{"compound": "α-cristobalite SiO2(101) surface with 4.9 single silanol groups per nm²", "system": "Ta atom (bonded to 5 Br, and to O of the surface) of intact adsorbed TaBr5, at a coverage of 0.61/nm²", "method": "r²SCAN+rVV10", "shortest Ta–Br bond [Å]": 2.40, "largest bonded Ta–Br distance [Å]": 2.52, "bond length between adsorbate Ta and surface O [Å]": 2.33, "Δz above the uppermost heavy atom of the adsorbate-free surface [Å]": 2.0}